At the GGA-PBEsol level, Cu2HgPbS4 (copper mercury lead sulfide) [#121] shows an elastic constant C33 of 84.96 GPa, an elastic constant C44 of 27.02 GPa, a Poisson's ratio (Hill) of 0.366, a polycrystalline longitudinal elastic wave velocity vl of 3.873 km s⁻¹, a vt (polycrystal) of 1.781 km s⁻¹ and a Debye temperature ΘD from the average sound velocity of 214.4 K. According to GGA-PBEsol, BiCuOTe [P4/nmm] has an elastic constant C33 of 94.55 GPa, an elastic constant C44 of 22.58 GPa, a Poisson's ratio (Hill) of 0.337, a polycrystalline longitudinal elastic wave velocity vl of 3.573 km s⁻¹, a vt (polycrystal) of 1.770 km s⁻¹ and a Debye temperature ΘD from the average sound velocity of 221.6 K. According to rVV10, S1 Sb2 Zn1 [#160] has an elastic constant C33 of 33.21 GPa, an elastic constant C44 of 8.06 GPa and a Poisson's ratio (Hill) of 0.296. According to GGA-PBEsol, Mg2Cd3S5 (magnesium cadmium sulfide) [#119] has an elastic constant C33 of 70.27 GPa, an elastic constant C44 of 26.56 GPa, a Poisson's ratio (Hill) of 0.366, a polycrystalline longitudinal elastic wave velocity vl of 4.695 km s⁻¹, a vt (polycrystal) of 2.159 km s⁻¹ and a Debye temperature ΘD from the average sound velocity of 251.6 K. According to GAM, B3 N2 P1 [#119] has an elastic constant C33 of 571.4 GPa, an elastic constant C44 of 293.6 GPa, a Poisson's ratio (Hill) of 0.121, an empirically estimated Vickers hardness of 38.70 GPa, a polycrystalline longitudinal elastic wave velocity vl of 13.45 km s⁻¹ and a vt (polycrystal) of 8.832 km s⁻¹. At the GGA-PBEsol level, RbBiSe2 (rubidium bismuth selenide) [#166] shows an elastic constant C33 of 57.93 GPa, an elastic constant C44 of 23.32 GPa, a Poisson's ratio (Hill) of 0.264, a polycrystalline longitudinal elastic wave velocity vl of 3.211 km s⁻¹, a vt (polycrystal) of 1.820 km s⁻¹ and a Debye temperature ΘD from the average sound velocity of 191.0 K. According to HSE, intermetallic LaNiRuSn2 [#119] has an elastic constant C33 of 151.3 GPa, an elastic constant C44 of 55.66 GPa, a Poisson's ratio (Hill) of 0.296, a polycrystalline longitudinal elastic wave velocity vl of 4.519 km s⁻¹, a vt (polycrystal) of 2.433 km s⁻¹ and a Debye temperature ΘD from the average sound velocity of 291.6 K. According to GGA-PBEsol, Ba3La2Y2O9 (barium lanthanum yttrium oxide) [#146] has an elastic constant C33 of 187.6 GPa, an elastic constant C44 of 33.48 GPa, a maximum phonon frequency at Γ (simulation cell) of 620.5 cm-1, a ΔE_mix vs. R3 Ba3Y4O9 and R3 Ba3La4O9 of -6.871 meV per atom, a Poisson's ratio (Hill) of 0.323 and a polycrystalline longitudinal elastic wave velocity vl of 5.150 km s⁻¹.